Crystal, System, Method, Remark, "Si 2p3/2 binding energy (referenced to the vacuum level of the adsorbate-free surface, calibrated to one measured line) [eV]", Si 2p3/2 binding energy shift relative to the substrate peak [eV], "Si 2p3/2 XPS shift due to initial-state effects, measured from the substrate's own peak [eV]", Final-state term of ΔE_B(Si 2p3/2) relative to the substrate peak [eV]
clean Si(100)-p(2×2) with buckled dimers, "surface Si atom (bonded to 3 Si, and to C of the adsorbate; 0.4 Å below the adsorbate-free surface's top heavy atom) beside intact adsorbed COS, adsorbed at an areal density of 0.85/nm²", r2SCAN ΔSCF on r2SCAN+rVV10 geometries, "its lab check passed, but had no case like this; partly dissociated, with a bond stretched by over 18%", 104.51, 0.26, 0.13, 0.13